Calculated properties

Compound; Symmetry; System; Functional; Energy of substitution [eV]
Cu3Ge; P-6m2; indium-on-germanium substitution, 1 in 9; PET-OMAD-S (machine-learned potential); 0.5